Compound & Space group & System & Method & Calculated direct band gap [eV] \\
\hline
InZnScO$_{4}$ & R3m, #160 & +3% biaxial strain parallel to (0001) & r2SCANh & 3.032 \\